Calculations on In2Ti2Al3Sb7 in #160 with PET-OMat-S (machine-learned potential) (remark: without LO-TO splitting) yield a highest optical phonon frequency at Γ of 299 cm⁻¹.
Calculations on C10H8Br2Cl2P2Pt in P-1 with rev-vdW-DF2 yield a me* of 1.11 m0.
Calculations on Bi4Se3 in #166 with DFT-PBEsol yield a D_calc of 8.596 g/cm^3, an average nearest-neighbor distance ⟨dNN⟩ of 2.954 angstrom, a lattice constant a of 4.264 angstrom, a c-axis length of 39.49 angstrom and a mean first-shell distance at the Se site of 2.978 angstrom. As measured, Bi4Se3 (R-3m) has a = 4.27, c = 40 Å (hexagonal axes, R-3m, single crystal, X-ray diffraction).
With PET-OMAD-S (machine-learned potential), we obtain for ScTi3Bi2P2 in P3m1 (P3m1 order with 26% unlike pairs) (remark: doubtful: a label or description may not fit the structure that was computed) a formation energy of -0.91 eV atom⁻¹.
With PET-MAD-S 1.6+D3(BJ) (machine-learned potential), we obtain for RbBaTeF in P4/nmm (remark: without LO-TO splitting) a highest optical phonon frequency at Γ of 244 cm⁻¹.
With DFT-r2SCAN, we obtain for CuPbF6 in #147 a volume per atom of 14.0 A^3/atom.
With DFT-PBEsol, we obtain for Pd3Pt2Ni3 in #160 (at p = 4 GPa) a volume per atom of 13.1 A^3/atom.
Calculations on MgCdY6Si4 in P4/mmm (on the lattice of MgCdY6Al4) with DFT-HSE06 yield an electronic density of states near the Fermi level (within about 0.4 eV) of 0.629 states/eV per atom.